{"compound": "hexagonal Pb3AlZr5", "space_group": "P63/mcm", "method": "r2SCAN meta-GGA", "ΔH_f [eV atom⁻¹]": -0.5}
{"compound": "tetragonal PdWTi2", "space_group": "P4/mmm", "method": "r2SCAN meta-GGA", "ΔH_f [eV atom⁻¹]": -0.4}
{"compound": "hexagonal ZrTe", "space_group": "P-6m2", "method": "r²SCAN+rVV10", "ΔH_f [eV atom⁻¹]": -1.1}
{"compound": "monoclinic NpAgSe2", "space_group": "P21/c", "method": "r2SCAN meta-GGA", "ΔH_f [eV atom⁻¹]": -1.3}
{"compound": "orthorhombic Co3Tb2Ge5", "space_group": "Ibam", "method": "DFT (PBEsol)", "ΔH_f [eV atom⁻¹]": -0.7}
{"compound": "tetragonal WSc2O6", "space_group": "P42/mnm", "method": "r2SCAN meta-GGA", "ΔH_f [eV atom⁻¹]": -3.2}
{"compound": "orthorhombic Al5Ir6Mg", "space_group": "Immm", "method": "r2SCAN meta-GGA", "ΔH_f [eV atom⁻¹]": -1.0}
{"compound": "ScTe5", "space_group": "P-1", "method": "r2SCAN meta-GGA", "ΔH_f [eV atom⁻¹]": -0.5}
{"compound": "TiV2O4", "space_group": "P-1", "method": "r²SCAN+U", "ΔH_f [eV atom⁻¹]": -2.6}
{"compound": "hexagonal LiKS", "space_group": "P63/mmc", "method": "r2SCAN meta-GGA", "ΔH_f [eV atom⁻¹]": -1.4}
{"compound": "orthorhombic Sc2Se2S", "space_group": "Fddd", "method": "r2SCAN meta-GGA", "ΔH_f [eV atom⁻¹]": -2.0}
{"compound": "ZrNb2H6", "space_group": "Immm", "method": "r²SCAN+rVV10", "ΔH_f [eV atom⁻¹]": -0.4}
{"compound": "orthorhombic OsMo2B2", "space_group": "Pnnm", "method": "r2SCAN meta-GGA", "ΔH_f [eV atom⁻¹]": -0.4}
{"compound": "cubic ZnIrSc2", "space_group": "Fm-3m", "method": "r2SCAN meta-GGA", "ΔH_f [eV atom⁻¹]": -0.8}
{"compound": "CaSb4Te7", "space_group": "P-3m1", "method": "r²SCAN+rVV10", "ΔH_f [eV atom⁻¹]": -0.4}
{"compound": "AgCuHgSiS4", "space_group": "Pc", "method": "r²SCAN+rVV10", "ΔH_f [eV atom⁻¹]": -0.5}
{"compound": "monoclinic Nd3Pr2Se6", "space_group": "C2/m", "method": "rev-vdW-DF2", "ΔH_f [eV atom⁻¹]": -1.9}
{"compound": "tetragonal NiCaN", "space_group": "P42/mmc", "method": "r2SCAN meta-GGA", "ΔH_f [eV atom⁻¹]": -0.8}
{"compound": "orthorhombic P4S3", "space_group": "Pnma", "method": "HSE06+D3", "ΔH_f [eV atom⁻¹]": -0.1, "observed": "P4S3 (orthorhombic, Pnma): formation enthalpy -154.4 kJ/mol (298 K)"}
{"compound": "cubic Zn8TeSe7", "space_group": "F-43m", "method": "HSE06 hybrid DFT", "ΔH_f [eV atom⁻¹]": -0.8}
{"compound": "orthorhombic WNbTa", "space_group": "Fmm2", "method": "r²SCAN+rVV10", "ΔH_f [eV atom⁻¹]": 0.0}
{"compound": "AuSi", "space_group": "Cmcm", "method": "r2SCAN meta-GGA", "ΔH_f [eV atom⁻¹]": 0.0}
{"compound": "orthorhombic ScC", "space_group": "Pnma", "method": "r2SCAN meta-GGA", "ΔH_f [eV atom⁻¹]": -0.6}
{"compound": "tetragonal Ni2NdSi2", "space_group": "I4/mmm", "method": "r²SCAN+rVV10", "ΔH_f [eV atom⁻¹]": -0.8}
{"compound": "CuAlTe2", "space_group": "I-42d", "method": "r2SCAN meta-GGA", "ΔH_f [eV atom⁻¹]": -0.4}
{"compound": "cubic Ga3Mn2", "space_group": "P4132", "system": "non-spin-polarized", "method": "r2SCAN meta-GGA", "ΔH_f [eV atom⁻¹]": 0.2}
{"compound": "Ag2HgSnTeS3", "space_group": "Cm", "method": "HSEsol", "ΔH_f [eV atom⁻¹]": -0.3}
{"compound": "Ag2CuP4O12", "space_group": "C2/c", "method": "r²SCAN+U", "ΔH_f [eV atom⁻¹]": -1.9}
{"compound": "hexagonal NaNi4(CO3)3(OH)3·3H2O", "space_group": "P63", "method": "r²SCAN+U", "ΔH_f [eV atom⁻¹]": -1.4}
{"compound": "cubic NiCoV6", "space_group": "Pm-3", "method": "r2SCAN meta-GGA", "ΔH_f [eV atom⁻¹]": -0.2}
{"compound": "tellurobismuthite (Bi2Te3)", "method": "HSE06 hybrid DFT", "ΔH_f [eV atom⁻¹]": -0.3, "observed": "formation enthalpy -0.16 eV/atom (298 K)"}
{"compound": "trigonal PdNa2C2", "space_group": "P-3m1", "method": "r2SCAN meta-GGA", "ΔH_f [eV atom⁻¹]": 0.0}